DFT results

| Compound | Symmetry | Theory | Absorption cross section per unit volume of a small sphere in water from 400 to 700 nm [μm²/μm³] | Absorption cross section per unit volume of a small sphere in water from 700 to 1350 nm [μm²/μm³] |
|---|---|---|---|---|
| orthorhombic MgPd2Au8 | Immm | r²SCAN | 22 | 5.3 |
| hexagonal La2PdSb2 | P6_3mc | r2SCAN+rVV10 | 13 | 3.9 |
| cubic ZrRhCuGa | F-43m | r²SCAN | 11 | 6.0 |
| cubic Rh5Cu5B2 | F-43m | r²SCAN | 13 | 3.7 |
| orthorhombic ScCoGa4 | Cmcm | r²SCAN | 11 | 4.3 |
| orthorhombic V9Cu | Cmmm | r²SCAN | 12 | 5.1 |
| hexagonal Hf5GaSb3 | P6_3/mcm | r²SCAN | 15 | 4.1 |
| SrIr2InSn | P4/nmm | r²SCAN | 21 | 5.3 |
| tetragonal LaYRu | I4mm | r2SCAN+rVV10 | 15 | 4.8 |
| orthorhombic MgMoB4 | Immm | r²SCAN | 19 | 6.0 |
| monoclinic La2IrZnIn | P2_1/m | r²SCAN | 17 | 5.6 |
| TaMoN | P4/nmm | r²SCAN | 12 | 3.3 |
| orthorhombic Ag2Nb3TeS6 | Amm2 | r²SCAN | 9.0 | 1.6 |
| monoclinic La3AsNS | P2_1/m | r2SCAN+rVV10 | 10 | 7.5 |
| MgRh4Sn2 | R-3m | r²SCAN | 19 | 6.7 |
| trigonal YMgRh2Si2 | P-3m1 | r²SCAN | 21 | 8.6 |
| tetragonal distrontium rhodate | I4/mmm | r²SCAN | 13 | 15 |
| Y2Pt2Si | C2/c | r²SCAN | 21 | 5.6 |
| Y4RhAu3 | P4/mmm | r²SCAN | 29 | 6.5 |
| monoclinic La6IrS5 | C2/m | r2SCAN+rVV10 | 18 | 14 |
| Sc5Mg4Ag | P4/mmm | r²SCAN | 25 | 7.6 |
| tetragonal W2Ir3Ga | P4/mmm | r²SCAN | 9.5 | 4.5 |
| orthorhombic YAl2Sn2 | Cmcm | r²SCAN | 9.4 | 2.3 |
| tetragonal Ag8As | I4/mmm | r²SCAN | 22 | 2.9 |